monoclinic GaInPdZn (space group Cm) by DFT (r2SCAN) → calculated band gap 0.0 eV
orthorhombic Au₆Cu₅Sc (space group Cmmm) by DFT (r2SCAN) → R(450 nm) 58 %, R(550 nm) 56 %, R(633 nm) 61 %, R(650 nm) 62 %
tetragonal Ge₂SrZn₂ (space group P4/nmm) by DFT (r2SCAN) → shortest Zn–Ge bond length 2.48 Å, shortest Sr–Ge bond length 3.32 Å
tetragonal AsLi₇N₄ (space group P4₂/nmc) by DFT (r2SCAN) → m_h* (ab plane) 1.3 m_e, m*_h,∥c 5.0 m_e